DFT results

ZrSeTe, two-dimensional crystal, at the lattice parameters of MoSeTe; r2SCAN; density of states within about 0.2 eV of the Fermi level: 0.823 states/eV per atom
Pd3PtGe2Si2 [#6], at the lattice parameters of Pd3NiGe2Si2; PBE; density of states within about 0.2 eV of the Fermi level: 0.294 states/eV per atom
rock-salt TiC [Fm-3m], at 10 GPa; PBEsol; density of states within about 0.2 eV of the Fermi level: 0.146 states/eV per atom
CoNi3B2 [#42], +1.5% biaxial strain parallel to (001), zero out-of-plane strain; PBE; density of states within about 0.2 eV of the Fermi level: 0.725 states/eV per atom; spin polarisation near the Fermi level: -16.33 %; largest spin moment on one atom: 0.802 μB; energy relative to the unstrained cell: 6.635 meV/atom; mean in-plane stress, positive in tension: 7.947 GPa
HfTaNb2N4 [#10], P = 10 GPa; PBEsol; density of states within about 0.2 eV of the Fermi level: 0.379 states/eV per atom
CeNi2B2C [#139]; PBEsol; density of states within about 0.2 eV of the Fermi level: 0.962 states/eV per atom
BaNi2P2 [#139], -2% (001) biaxial strain; LDA; density of states within about 0.2 eV of the Fermi level: 0.759 states/eV per atom
CeAuSb2 [#129]; SCAN (remark: doubtful); density of states within about 0.2 eV of the Fermi level: 1.147 states/eV per atom; spin polarisation near the Fermi level: 75.50 %